According to r2SCAN, the AlAg4(100) surface (I4/m, no. 87) (9.5 Å film) has a mean distance to the nearest neighbour of 2.791 Å, a distance between the film's outermost nuclei of 8.725 Å and a shortest distance between two atoms of 2.763 Å.

At the r2SCAN level, the (100) surface of MoSi2-type Au2Al (I4/mmm) (11.7 Å film) shows a mean distance to the nearest neighbour of 2.676 Å, a distance between the film's outermost nuclei of 9.918 Å and a shortest distance between two atoms of 2.630 Å.

At the PBEsol level, the Pt2CoRh(11-20) surface (R-3m, no. 166) (6.7 Å film) shows a mean distance to the nearest neighbour of 2.524 Å, a distance between the film's outermost nuclei of 5.264 Å and a shortest distance between two atoms of 2.390 Å.

At the r2SCAN level, the (100) surface of HfTaNb (I4mm) (6.7 Å film) shows a mean distance to the nearest neighbour of 2.757 Å, a distance between the film's outermost nuclei of 4.904 Å and a shortest distance between two atoms of 2.656 Å.

According to r2SCAN, the NbTa2HfC4(11-20) surface (R3m, no. 160) (7.9 Å film) has a mean distance to the nearest neighbour of 2.144 Å, a distance between the film's outermost nuclei of 6.340 Å and a shortest distance between two atoms of 2.071 Å.

According to HSE06, the GaZnAsS(11-20) surface (R3m, no. 160) (17.6 Å film) has a mean distance to the nearest neighbour of 2.362 Å, a distance between the film's outermost nuclei of 16.45 Å and a shortest distance between two atoms of 2.272 Å.

According to r2SCAN, the Mo5Ta3(100) surface (I4/mmm, no. 139) (4.5 Å film) has a mean distance to the nearest neighbour of 2.599 Å, a distance between the film's outermost nuclei of 2.360 Å and a shortest distance between two atoms of 2.532 Å.

According to PBEsol, the ScNa3Br6(0001) surface (P-31c, no. 163) (12.9 Å film) has a mean distance to the nearest neighbour of 2.734 Å, a distance between the film's outermost nuclei of 9.866 Å and a shortest distance between two atoms of 2.562 Å.

According to PBEsol, a (11-20) film of HfN (about 8 Å thick, with Zr for the outermost Hf) has a mean distance to the nearest neighbour of 2.146 Å, a height between the outermost atoms of 6.194 Å and a distance from a replaced site to the nearest atom of the rest of the film of 2.086 Å.

At the PBEsol level, the (001) surface of TmAu2 (I4/mmm) (9.0 Å film) shows a mean distance to the nearest neighbour of 2.954 Å, a distance between the film's outermost nuclei of 7.469 Å and a shortest distance between two atoms of 2.935 Å.

At the HSE06 level, the (010) surface of CdHg2Zn2Se5 (Imm2) (8.3 Å film) shows a mean distance to the nearest neighbour of 2.511 Å, a distance between the film's outermost nuclei of 7.028 Å and a shortest distance between two atoms of 2.411 Å.

According to r2SCAN, the Pb3S2Se(010) surface (P2_1/m, no. 11) (6.3 Å film) has a mean distance to the nearest neighbour of 2.676 Å, a distance between the film's outermost nuclei of 4.260 Å and a shortest distance between two atoms of 2.508 Å.

At the r2SCAN level, the GaRu4Y5(101) surface (P4/mmm, no. 123) (13.3 Å film) shows a mean distance to the nearest neighbour of 2.806 Å, a distance between the film's outermost nuclei of 12.33 Å and a shortest distance between two atoms of 2.455 Å.

At the HSE06+D3 level, an ultrathin sheet of Ga3InTeSe3 (Cm, no. 8) (2 layers) shows a mean distance to the nearest neighbour of 2.516 Å, a height between the outermost atoms of 13.79 Å and a mean spacing of the layers of 8.549 Å.

According to HSE06, the HgRb2GeSe4(100) surface (I-4, no. 82) (3.9 Å film) has a mean distance to the nearest neighbour of 2.651 Å, a distance between the film's outermost nuclei of 3.345 Å and a shortest distance between two atoms of 2.289 Å.

According to r2SCAN, the (11-20) surface of Pb4SnS4Te (R3m) (6.3 Å film) has a mean distance to the nearest neighbour of 2.672 Å, a distance between the film's outermost nuclei of 4.610 Å and a shortest distance between two atoms of 2.409 Å.

According to r2SCAN, the GaCu2Zr(110) surface (Fm-3m, no. 225) (4.3 Å film) has a mean distance to the nearest neighbour of 2.667 Å, a distance between the film's outermost nuclei of 2.853 Å and a shortest distance between two atoms of 2.632 Å.

At the r2SCAN level, the AgCo3Nb2(010) surface (Ama2, no. 40) (8.3 Å film) shows a mean distance to the nearest neighbour of 2.399 Å, a distance between the film's outermost nuclei of 7.064 Å and a shortest distance between two atoms of 2.306 Å.

At the PBEsol level, the CmO2(110) surface (Fm-3m, no. 225) (9.5 Å film) shows a mean distance to the nearest neighbour of 2.267 Å, a distance between the film's outermost nuclei of 7.542 Å and a shortest distance between two atoms of 2.219 Å.

According to HSE06, the Cu2CaGeS4(100) surface (I-42m, no. 121) (14.5 Å film) has a mean distance to the nearest neighbour of 2.303 Å, a distance between the film's outermost nuclei of 14.35 Å and a shortest distance between two atoms of 2.209 Å.

At the r2SCAN level, the (10-10) surface of La2Zn3Al6 (P-62m) (20.1 Å film) shows a mean distance to the nearest neighbour of 2.672 Å, a distance between the film's outermost nuclei of 18.67 Å and a shortest distance between two atoms of 2.520 Å.

According to r2SCAN, the Sc4C2SbTe(11-20) surface (P-6m2, no. 187) (5.2 Å film) has a mean distance to the nearest neighbour of 2.353 Å, a distance between the film's outermost nuclei of 4.995 Å and a shortest distance between two atoms of 2.094 Å.

At the r2SCAN level, the Pd8MnV2(001) surface (C2/m, no. 12) (11.7 Å film) shows a mean distance to the nearest neighbour of 2.639 Å, a distance between the film's outermost nuclei of 11.19 Å and a shortest distance between two atoms of 2.534 Å.

At the r2SCAN level, the (001) surface of LaRh4Ge2 (P42/mnm) (9.7 Å film) shows a mean distance to the nearest neighbour of 2.548 Å, a distance between the film's outermost nuclei of 7.849 Å and a shortest distance between two atoms of 2.445 Å.

According to r2SCAN, the CoV2BaO8(11-20) surface (P-3, no. 147) (7.7 Å film) has a mean distance to the nearest neighbour of 1.770 Å, a distance between the film's outermost nuclei of 7.841 Å and a shortest distance between two atoms of 1.598 Å.

At the r2SCAN level, the GaNi7P2(100) surface (I4/mmm, no. 139) (3.6 Å film) shows a mean distance to the nearest neighbour of 2.220 Å, a distance between the film's outermost nuclei of 2.107 Å and a shortest distance between two atoms of 2.176 Å.

At the r2SCAN level, the (11-20) surface of LaYGa2Al2 (P-3m1) (6.4 Å film) shows a mean distance to the nearest neighbour of 2.732 Å, a distance between the film's outermost nuclei of 4.528 Å and a shortest distance between two atoms of 2.520 Å.

According to PBEsol, a (11-20) thin film of SrGeF (about 8 Å thick (on the ordered crystal's own axes), with Si for the outermost Ge) has a mean distance to the nearest neighbour of 2.422 Å, a height between the outermost atoms of 6.429 Å and a distance from a replaced site to the nearest atom of the rest of the film of 2.441 Å.

At the r2SCAN level, the (110) surface of CaScHf2N4 (Imma) (6.9 Å film) shows a mean distance to the nearest neighbour of 2.195 Å, a distance between the film's outermost nuclei of 5.030 Å and a shortest distance between two atoms of 2.093 Å.

According to HSE06, the (100) surface of Y2VAsO8 (I-4m2) (10.6 Å film) has a mean distance to the nearest neighbour of 1.789 Å, a distance between the film's outermost nuclei of 9.619 Å and a shortest distance between two atoms of 1.649 Å.

According to r2SCAN, the PdRh2La2(100) surface (P4/mbm, no. 127) (11.0 Å film) has a mean distance to the nearest neighbour of 2.724 Å, a distance between the film's outermost nuclei of 10.58 Å and a shortest distance between two atoms of 2.600 Å.

At the PBEsol level, the (110) surface of Pt3S4Te2 (C2/m) (11.3 Å film) shows a mean distance to the nearest neighbour of 2.393 Å, a distance between the film's outermost nuclei of 9.554 Å and a shortest distance between two atoms of 2.257 Å.